Zn substituting for Si (10-fold site) in CoNiSi4 (space group R-3m) (1 in 16) was studied in LDA (remark: doubtful: it includes the strain energy of another functional's geometry), where its substitution energy E_sub equals 1.1 eV.

Within PBEsol, the Y_Zr defect in ZrTiMoSi6 (space group P2) (sublattice concentration 1/4) is found to have a substitution energy E_sub of 1.7 eV.

The Ga_Zn defect (site 2 of 2) in MgHg3Zn2O6 (space group P3m1) (sublattice concentration 1/6) was studied in rVV10, where its lattice parameter a equals 3.394 Å, its cell parameter along the c axis equals 18.02 Å, its mean dopant–neighbour distance over the 4 closest atoms equals 1.925 Å and its ΔV_atom/V_atom equals -0.104 %.

Within r²SCAN, Fe4Pt4NiPd3 (space group P1) (remark: doubtful: it includes the strain energy of another functional's geometry) is found to have a formation energy from the elements of -0.2 eV/atom.